DFT results

With DFT (r2SCAN), we obtain for Hf3Ti2Ga3 (P6_3/mcm) (+1.6% biaxial strain in the (0001) plane) a total magnetic moment per atom of 0.21 μB per atom.
With DFT-PBE, we obtain for manganese(II) sulfide (MnS) (Cmc2_1) (-0.75% uniaxial strain along [100]) a total magnetic moment per atom of 0.00 μB per atom.
Calculations on rhombohedral BiFeO3 (R3c) (at 4 GPa) with DFT (r2SCAN) yield a total magnetic moment per atom of 0.00 μB per atom. Experiment gives BiFeO3 (perovskite) a saturation moment per atom of 0.01 μB (in a saturating field, 5 K, weak ferromagnetism of canted antiferromagnet, epitaxial film, SQUID magnetometry).
With DFT-PBE, we obtain for MgCoO2 (P3m1) (on the lattice of MgMnO2) a total magnetic moment per atom of 0.75 μB per atom.
With LDA+U, we obtain for LiCr2InF8 (I422) (+1.2% biaxial strain in the (001) plane) a total magnetic moment per atom of 0.67 μB per atom.
Calculations on MnSO4 (Cmcm) (spins alternating (001) planes) with WC yield a total magnetic moment per atom of 0.00 μB per atom.
Calculations on HfVCSi (R3m) with DFT-PBEsol yield a total magnetic moment per atom of 0.09 μB per atom.
With PBE+U, we obtain for Mn2NiP2O8 (P21/c) a total magnetic moment per atom of 0.61 μB per atom.
With DFT (r2SCAN), we obtain for MnVAs2Br2 (Pm) a total magnetic moment per atom of 0.70 μB per atom.
With DFT-PBEsol, we obtain for Nb2CrMnP2 (Pmn2_1) (+1.5% shear strain between [100] and [010]) a total magnetic moment per atom of 0.47 μB per atom.
Calculations on Sr2ZrRuO6 (I4/m) (-1% biaxial strain in the (001) plane) with DFT-PBEsol yield a total magnetic moment per atom of 0.20 μB per atom.
Calculations on ScMn3B4O12 (R32) with PBE+U yield a total magnetic moment per atom of 0.60 μB per atom.